According to GGA-PBEsol, InAl5Sb6 [Pm] (+1% biaxial strain in the (001) plane, other dimensions held) (remark: doubtful: the result may have an error that comes from the set-up or the analysis) has an average electron effective mass of 0.15 mₑ. According to rev-vdW-DF2, rhombohedral C5N4 [R3c, No. 161] (+1% biaxial strain in the (11-20) plane) (remark: doubtful) has an average electron effective mass of 2.34 mₑ. According to r²SCAN, orthorhombic Cd2Pb2S2SeTe [Amm2, No. 38] has an average electron effective mass of 0.40 mₑ. According to WC, cubic LiNbFeSn [F-43m, No. 216] has an average electron effective mass of 0.37 mₑ.